A Ga atom (bonded to 4 O at 1.79 to 1.90 Å) in amorphous InGaO_x (In/Ga = 1/2) (undefected host, quenched structure no. 6) was studied in DFT-r2SCAN (remark: such values missed their lab check; a learned potential made the glass; the sign means little, as η is near 1), where its ⁷¹Ga quadrupole coupling constant (C_Q) equals -27.9 MHz and its η<sub>Q</sub> equals 0.92.
Within HSE06 on r2SCAN geometries, a Ga atom (bonded to 6 O; to 5 O without the defect; 2.49 Å from the defect) at interstitial H (charge -1; as a hydroxyl; nearest metals Zn at 2.2 Å, Zn at 2.3 Å, Ga at 2.4 Å, Ga at 2.5 Å and Zn at 2.6 Å) in amorphous Ga-Zn oxide (Ga:Zn = 1:1) (remark: such values missed their lab check; a learned potential made the glass; metals trap two of the electrons; includes a lasting rearrangement of the glass) is found to have a ⁷¹Ga quadrupole coupling constant (C_Q) of -18.3 MHz.
A Ga atom (neighbours O at 1.79, 1.85 and 2.00 Å; H at 1.52 Å; nearest metal Ga at 3.18 Å; 1.52 Å from the defect) at an O vacancy holding one H (charge -1; as H on metal; the missing O was bonded to 1 In and 2 Ga; nearest metals Ga at 1.8 Å, In at 2.1 Å, Ga at 2.1 Å, Ga at 3.4 Å and Ga at 3.6 Å) in amorphous InGaO_x (In/Ga = 1/5) was studied in HSE06 on r2SCAN geometries (remark: such values missed their lab check; a learned potential made the glass; metals trap two of the electrons, and in HSE06 such forms are almost never as stable as charge +1), where its ⁷¹Ga quadrupole coupling constant (C_Q) equals 38.9 MHz and its η<sub>Q</sub> equals 0.86.
A Ga atom (bonded to 4 O; 3.64 Å from the defect) at an O vacancy holding one H (charge -1; as H on metal; the missing O was bonded to 1 In and 2 Ga; nearest metals In at 1.7 Å, Ga at 1.9 Å, Ga at 1.9 Å, Ga at 3.2 Å and Ga at 3.6 Å) in amorphous 1:4:1 indium-gallium-zinc oxide was studied in DFT-r2SCAN (remark: such values missed their lab check; a learned potential made the glass; metals trap two of the electrons, and in HSE06 such forms are almost never as stable as charge +1), where its ⁷¹Ga quadrupole coupling constant (C_Q) equals -18.2 MHz and its η<sub>Q</sub> equals 0.66.
Within LAK on r2SCAN geometries, a Ga atom (bonded to 4 O; 3.33 Å from the defect) at an O vacancy holding two H (charge +2; as one H on metal and a hydroxyl; the missing O was bonded to 2 Ga and 1 Zn; nearest metals Ga at 1.8 Å, Ga at 1.9 Å, Zn at 3.2 Å, Ga at 3.4 Å and Ga at 3.5 Å) in amorphous GaZnO_x (Ga/Zn = 2/1) (remark: such values missed their lab check; a learned potential made the glass; the sign means little, as η is near 1) is found to have a ⁷¹Ga quadrupole coupling constant (C_Q) of 11.9 MHz.
A Ga atom (with a share of the trapped electrons; neighbours O at 1.86, 1.93 and 1.93 Å; nearest metal Ga at 2.46 Å; 1.7 Å from the defect) at an O vacancy with one H 2.1 Å away (charge -1; as H on metal; the missing O was bonded to 3 Ga; the metals nearest to the vacant site are Ga at 1.5 Å, Ga at 1.7 Å, Ga at 2.5 Å, Ga at 3.5 Å and Zn at 3.5 Å) in amorphous GaZnO_x (Ga/Zn = 5/1) was studied in LAK on r2SCAN geometries (remark: such values missed their lab check; a learned potential made the glass; metals trap two of the electrons), where its ⁷¹Ga quadrupole coupling constant (C_Q) equals -27.1 MHz and its η<sub>Q</sub> equals 0.39.
A Ga atom (bonded to 5 O at 1.81 to 2.00 Å) in amorphous 2:3:1 indium-gallium-zinc oxide (undefected host, quenched structure no. 3) was studied in DFT-r2SCAN (remark: such values missed their lab check; a learned potential made the glass), where its ⁷¹Ga quadrupole coupling constant (C_Q) equals -12.3 MHz and its η<sub>Q</sub> equals 0.39.
Within LAK on r2SCAN geometries, a Ga atom (bonded to 4 O; 2.66 Å from the defect) at an O vacancy holding one H (charge -1; as H on metal; the missing O was bonded to 3 Ga; nearest metals Ga at 2.0 Å, Ga at 2.0 Å, Ga at 2.6 Å, Ga at 2.7 Å and Ga at 3.0 Å) in Ga<sub>2</sub>O<sub>3</sub> in the amorphous phase (remark: such values missed their lab check; a learned potential made the glass; metals trap two of the electrons) is found to have a ⁷¹Ga quadrupole coupling constant (C_Q) of 9.3 MHz.
Within DFT-r2SCAN, a Ga atom (bonded to 4 O; to 5 O without the defect; 2.28 Å from the defect) at an O vacancy (charge +2; the missing O was bonded to 1 In, 1 Ga and 2 Zn; nearest metals Ga at 2.3 Å, Zn at 2.3 Å, Zn at 2.5 Å, In at 2.6 Å and Zn at 3.1 Å) in amorphous 3:2:1 indium-gallium-zinc oxide (remark: such values missed their lab check; a learned potential made the glass) is found to have a ⁷¹Ga quadrupole coupling constant (C_Q) of -19.0 MHz and a η<sub>Q</sub> of 0.58.